Computed values

At the SevenNet-0+D3(BJ) (machine-learned potential) level, Sr2Ag2ZrS5 (space group C2/m) shows a B$_{0}$ of 64 GPa.
At the SG4 level, Ba$_{2}$SrPd$_{4}$Sn$_{3}$ (space group P$\bar{4}$m2, tetragonal) shows an electronic DOS in a window of about ±0.4 eV centered on the Fermi energy of 0.625 states/eV per atom.
According to r2SCAN, the (100) facet of TiCoPtGa (space group I$\bar{4}$m2, tetragonal) (t$_{film}$ = 9.6 Å) has a mean nearest-neighbour distance of 2.524 Å, a slab thickness d between the centres of the outermost atoms of 8.349 Å and a closest atom–atom distance of 2.453 Å.
At the HSE06 level, the Pb$_{i}$ (q = 0) defect in PbGe$_{2}$F$_{6}$ (space group C2/m, monoclinic) (36-atom host supercell, chemical potentials taken from the elemental phases) (remark: doubtful: it includes the strain energy of another functional's geometry) shows a formation enthalpy of 3.5 eV.